Simulation summary

[optB88-vdW//rev-vdW-DF2] elementary step Rh(CH2CHCH2)3* → Rh(CH2CHCH2)2* + CH2CHCH2* on Rh(111) at an H precoverage of 5.1 nm⁻², periodic surface cell of 1.57 square nanometres (remark: the same calculation in rev-vdW-DF2 missed its lab check on clean surfaces' barriers; any barrier to entering the layer is left out; only an estimate, as no saddle converged): energy of the transition state relative to the gas-phase reactant = -1.00 eV
[r2SCAN+rVV10//rev-vdW-DF2] the reaction CO* → C* + O* on Ru(10-15) precovered with 8.9 CO per nm², 1.35 nm² cell (remark: the same calculation in rev-vdW-DF2 missed its lab check on clean surfaces' barriers; the layer rearranges into a higher form than its reference, and a lower one may exist; the search may have missed a lower arrangement of the layer; any barrier to entering the layer is left out): energy of the transition state relative to the gas-phase reactant = -0.84 eV
[r2SCAN+rVV10//rev-vdW-DF2] dissociation of adsorbed SiBr3I into SiBr2I* and Br* on Si-terminated t-WSi2(112) (tetragonal) (remark: the same calculation in rev-vdW-DF2 missed its lab check; the barrier may be far too high, as the path may not begin at the reactant's lowest pose; the saddle is mainly another motion than the bond's breaking): energy of the transition state relative to the gas-phase reactant = -0.25 eV
[rev-vdW-DF2] the reaction SiH3OC(CH3)(CHC(CH3)(O))* → SiH2OC(CH3)(CHC(CH3)(O))* + H* on Mo(321) (remark: this method missed its lab check; it probably has a faster way to split): energy of the transition state relative to the gas-phase reactant = -4.04 eV